First-principles data

## free-standing slab model of the anatase (I41/amd) TiO2 (100) surface containing 8 cation layers, pristine surfaces, 2D lattice optimized, areas of the initial as-cut cell
r2SCAN+rVV10 results
remark: not checked against measurements; these methods wrongly put other TiO2 phases below rutile
relative energy E_rel (bulk P42/mnm rutile = 0): 263.5 meV per cation
parent-crystal energy referenced to the bulk P42/mnm rutile phase: -4.3 meV per cation